Simulation summary

tetragonal InCo2Se2 (space group I4/mmm) | DFT (r2SCAN) | E_f: -0.19 eV per atom
orthorhombic Al2RhTh (space group Cmcm) | DFT (r2SCAN) | E_f: -0.81 eV per atom
tetragonal Au4K5Se8Cl (space group P4/m) | DFT (r2SCAN) | E_f: -0.83 eV per atom
orthorhombic ZnGdRbSe3 (space group Cmcm) | r²SCAN+rVV10 | E_f: -1.62 eV per atom
Na3OsO5 (space group P3121) | DFT (r2SCAN) | E_f: -1.55 eV per atom
L12 NbRu3 (space group Pm-3m) | DFT (r2SCAN) | E_f: -0.15 eV per atom
orthorhombic VCsO2S (space group Pbcm) | DFT (PBE) | E_f: -1.95 eV per atom
tetragonal TiCuSr2O5 (space group P4mm) | r²SCAN+U | E_f: -2.75 eV per atom